Crystal & Space group & Case & Theory & Result \\
\hline
NaGe$_{3}$P$_{3}$ & Pmc2$_{1}$, no. 26 & (011) slab, Ge termination above Na and, on the other side, Na termination above P & r2SCAN meta-GGA & mean specific surface energy 0.57 J/m^2; mean surface stress (f$_{xx}$ + f$_{yy}$)/2 (tension positive) -0.2 N/m \\
MoBe12 & I4/mmm & (110) surface, ending in 2 Be over 2 Be and 2 Be and, on the other side, ending in 2 Be over 2 Be and MoBe2 & r2SCAN meta-GGA & mean specific surface energy 2.50 J/m^2; mean surface stress (f$_{xx}$ + f$_{yy}$)/2 (tension positive) 2.2 N/m \\
HoCu4In & F-43m & (111) surface, ending in 3 Cu over In and, on the other side, ending in Ho over Cu & r2SCAN meta-GGA & mean specific surface energy 1.66 J/m^2; mean surface stress (f$_{xx}$ + f$_{yy}$)/2 (tension positive) 1.0 N/m \\
SnFe$_{4}$Ti & F$\bar{4}$3m, no. 216 & (110) slab, TiFe$_{2}$Sn termination above 2 Fe and, on the other side, 2 Fe termination above TiFe$_{2}$Sn & r2SCAN meta-GGA & mean specific surface energy 2.00 J/m^2; mean surface stress (f$_{xx}$ + f$_{yy}$)/2 (tension positive) 1.0 N/m \\
Sn$_{3}$BaO$_{4}$ & P$\bar{6}$2c, no. 190 & (21$\bar{3}$0) slab, Sn termination above Sn, 2 O (out of Sn$_{2}$O$_{2}$), BaO (out of BaSnO), BaO, Sn, Sn, SnO$_{2}$ (out of Sn$_{2}$O$_{2}$) and 2 O and, on the other side, Sn (out of Sn$_{2}$O$_{2}$) termination above Sn, 2 O, Sn (out of BaSnO), 2 O, 2 Sn (out of Sn$_{2}$O$_{2}$), Sn and BaO & r2SCAN meta-GGA & mean specific surface energy 0.45 J/m^2; surface LUMO depth below the bulk conduction band minimum 0.22 eV; mean surface stress (f$_{xx}$ + f$_{yy}$)/2 (tension positive) 0.2 N/m \\
AgMg$_{3}$Ca$_{4}$ & P4/mmm, no. 123 & (001) slab, Mg termination above Ca, Mg, Ca and Mg and, on the other side, Ca termination above Ag & r2SCAN meta-GGA & mean specific surface energy 0.69 J/m^2; mean surface stress (f$_{xx}$ + f$_{yy}$)/2 (tension positive) 0.8 N/m \\
Fe$_{6}$TiGe$_{6}$ & P6/mmm, no. 191 & (0001) slab, 2 Ge termination above Ge and, on the other side, Ge termination above 3 Fe & r2SCAN meta-GGA & mean specific surface energy 1.28 J/m^2; mean surface stress (f$_{xx}$ + f$_{yy}$)/2 (tension positive) 2.7 N/m \\
LaMgPt & P-62m & (0001) surface, ending in Mg3Pt2 over La3Pt and, on the other side, ending in La3Pt over Mg3Pt2 & r2SCAN meta-GGA & mean specific surface energy 1.09 J/m^2; mean surface stress (f$_{xx}$ + f$_{yy}$)/2 (tension positive) 1.1 N/m \\
Co$_{6}$ScGe$_{4}$ & P$\bar{6}$m2, no. 187 & (0001) slab, ScCo$_{3}$Ge termination above Co$_{3}$Ge$_{3}$ and, on the other side, Co$_{3}$Ge$_{3}$ termination above ScCo$_{3}$Ge & r2SCAN meta-GGA & mean specific surface energy 1.94 J/m^2; mean surface stress (f$_{xx}$ + f$_{yy}$)/2 (tension positive) 1.1 N/m \\
beta-Ge3N4 & P63/m & (10-10) surface, ending in Ge over N & r2SCAN meta-GGA & mean specific surface energy 1.75 J/m^2; occupied surface-state energy referenced to the valence band top 0.50 eV; surface LUMO depth below the bulk conduction band minimum 2.05 eV; mean surface stress (f$_{xx}$ + f$_{yy}$)/2 (tension positive) -0.2 N/m \\
Ca5Ga3 & I4/mcm & (101) surface, ending in half a plane of Ca over Ga, Ca, Ga, Ca and Ca and, on the other side, ending in half a plane of Ca over Ga, Ca and Ca & r2SCAN meta-GGA & mean specific surface energy 0.79 J/m^2; mean surface stress (f$_{xx}$ + f$_{yy}$)/2 (tension positive) -0.1 N/m \\
AlCu$_{7}$ & Fm$\bar{3}$m, no. 225 & (110) slab, 4 Cu termination above Cu$_{3}$Al and, on the other side, Cu$_{3}$Al termination above 4 Cu & r2SCAN meta-GGA & mean specific surface energy 1.79 J/m^2; mean surface stress (f$_{xx}$ + f$_{yy}$)/2 (tension positive) 1.6 N/m \\
Ti$_{2}$Ca$_{3}$O$_{7}$ & I4/mmm, no. 139 & (001) slab, CaO termination above TiO$_{2}$ and, on the other side, TiO$_{2}$ termination above Ca & r2SCAN meta-GGA & mean specific surface energy 1.09 J/m^2; occupied surface-state energy referenced to the valence band top 0.32 eV; surface LUMO depth below the bulk conduction band minimum 0.14 eV; mean surface stress (f$_{xx}$ + f$_{yy}$)/2 (tension positive) 1.6 N/m \\
Sn$_{3}$CuZr$_{5}$ & P6$_{3}$/mcm, no. 193 & (0001) slab, Zr$_{2}$Cu termination above Zr$_{3}$Sn$_{3}$ and, on the other side, Zr$_{3}$Sn$_{3}$ termination above Zr$_{2}$Cu & r2SCAN meta-GGA & mean specific surface energy 1.62 J/m^2; mean surface stress (f$_{xx}$ + f$_{yy}$)/2 (tension positive) 1.3 N/m \\
V$_{3}$As$_{2}$ & P4/m, no. 83 & (210) slab, V termination above 2 V and VAs$_{2}$ and, on the other side, V termination above VAs$_{2}$ & r2SCAN meta-GGA & mean specific surface energy 1.55 J/m^2; mean surface stress (f$_{xx}$ + f$_{yy}$)/2 (tension positive) 0.4 N/m \\
Ba$_{2}$Sb & I4/mmm, no. 139 & (101) slab, Ba termination above Ba and Sb and, on the other side, Ba termination above Sb & r2SCAN+rVV10 & mean specific surface energy 0.53 J/m^2; mean surface stress (f$_{xx}$ + f$_{yy}$)/2 (tension positive) 0.7 N/m \\
half-Heusler titanium cobalt antimonide & - & (100) slab, TiSb termination above Co and, on the other side, Co termination above TiSb & r2SCAN meta-GGA & mean specific surface energy 2.25 J/m^2; mean surface stress (f$_{xx}$ + f$_{yy}$)/2 (tension positive) 1.5 N/m \\
AgAlTeS & Cc & (11-1) surface, ending in Ag over S and, on the other side, ending in Te over Al & r2SCAN+rVV10 & mean specific surface energy 0.54 J/m^2; mean surface stress (f$_{xx}$ + f$_{yy}$)/2 (tension positive) 0.1 N/m \\
NbBaO$_{3}$ & P6$_{3}$/mmc, no. 194 & (10$\bar{1}$1) slab, BaO$_{3}$ termination above BaO and, on the other side, BaO termination above Nb & r2SCAN meta-GGA & mean specific surface energy 1.00 J/m^2; mean surface stress (f$_{xx}$ + f$_{yy}$)/2 (tension positive) 0.5 N/m \\
CaMnIrGe2 & I-4m2 & (103) surface, ending in half a plane of Mn over Ir and, on the other side, ending in half a plane of Mn over Ge & r2SCAN meta-GGA & mean specific surface energy 1.15 J/m^2; mean surface stress (f$_{xx}$ + f$_{yy}$)/2 (tension positive) 0.4 N/m \\
Sc$_{2}$Sb & P4/nmm, no. 129 & (110) slab, ScSb termination above Sc and, on the other side, Sc termination above ScSb & r2SCAN meta-GGA & mean specific surface energy 1.10 J/m^2; mean surface stress (f$_{xx}$ + f$_{yy}$)/2 (tension positive) 0.9 N/m \\
chromium aluminium carbide MAX phase & P6$_{3}$/mmc, no. 194 & (0001) slab, Al termination above Cr and, on the other side, Cr termination above C & r2SCAN meta-GGA & mean specific surface energy 2.44 J/m^2; mean surface stress (f$_{xx}$ + f$_{yy}$)/2 (tension positive) 0.6 N/m \\
PrLi$_{3}$Sb$_{2}$ & P$\bar{3}$m1, no. 164 & (01$\bar{1}$1) slab, Li termination above Li and Sb and, on the other side, Li termination above Sb & r2SCAN meta-GGA & mean specific surface energy 0.60 J/m^2; mean surface stress (f$_{xx}$ + f$_{yy}$)/2 (tension positive) 0.4 N/m \\
Zn$_{2}$FeZr$_{6}$ & P$\bar{6}$2m, no. 189 & (0001) slab, Zr$_{3}$Zn$_{2}$ termination above Zr$_{3}$Fe and, on the other side, Zr$_{3}$Fe termination above Zr$_{3}$Zn$_{2}$ & r2SCAN meta-GGA & mean specific surface energy 1.60 J/m^2; mean surface stress (f$_{xx}$ + f$_{yy}$)/2 (tension positive) 1.7 N/m \\
chalcopyrite copper indium disulfide & I$\bar{4}$2d, no. 122 & (001) slab, half a layer of CuIn termination above 2 S & r2SCAN meta-GGA & mean specific surface energy 0.79 J/m^2; surface LUMO depth below the bulk conduction band minimum 0.23 eV; mean surface stress (f$_{xx}$ + f$_{yy}$)/2 (tension positive) 0.5 N/m \\
AgPt$_{4}$Sr & F$\bar{4}$3m, no. 216 & (110) slab, 2 Pt termination above SrPt$_{2}$Ag and, on the other side, SrPt$_{2}$Ag termination above 2 Pt & r2SCAN meta-GGA & mean specific surface energy 1.44 J/m^2; mean surface stress (f$_{xx}$ + f$_{yy}$)/2 (tension positive) 1.6 N/m \\
MgMo2Si2 & P4/mbm & (100) surface, ending in Mg over Si and, on the other side, ending in Si over Mo & r2SCAN meta-GGA & mean specific surface energy 2.20 J/m^2; mean surface stress (f$_{xx}$ + f$_{yy}$)/2 (tension positive) 2.6 N/m \\
Sn$_{5}$Al$_{4}$Li$_{9}$ & P$\bar{3}$m1, no. 164 & (10$\bar{1}$1) slab, Sn termination above Li and, on the other side, Li termination above Li and LiSn & r2SCAN meta-GGA & mean specific surface energy 0.54 J/m^2; mean surface stress (f$_{xx}$ + f$_{yy}$)/2 (tension positive) 1.7 N/m \\
Pd$_{5}$ScS & P4/mmm, no. 123 & (101) slab, Pd termination above Pd and Pd and, on the other side, Pd termination above Pd and ScS & r2SCAN meta-GGA & mean specific surface energy 1.39 J/m^2; mean surface stress (f$_{xx}$ + f$_{yy}$)/2 (tension positive) 0.6 N/m \\
CuRhSiS4 & Imma & (101) surface, ending in Si over Cu and, on the other side, ending in Cu over 3 S & r2SCAN meta-GGA & mean specific surface energy 0.91 J/m^2; mean surface stress (f$_{xx}$ + f$_{yy}$)/2 (tension positive) 0.0 N/m \\
IrMgLi$_{2}$ & P$\bar{4}$3m, no. 215 & (100) slab, Li$_{3}$Mg termination above 2 Li and, on the other side, 2 Li termination above 2 Ir & r2SCAN meta-GGA & mean specific surface energy 1.12 J/m^2; mean surface stress (f$_{xx}$ + f$_{yy}$)/2 (tension positive) 1.1 N/m \\
michenerite (PdBiTe) & - & (111) slab, half a layer of Te termination above 3 Bi and, on the other side, half a layer of Te termination above Bi & r2SCAN+rVV10 & mean specific surface energy 0.90 J/m^2; mean surface stress (f$_{xx}$ + f$_{yy}$)/2 (tension positive) 1.2 N/m \\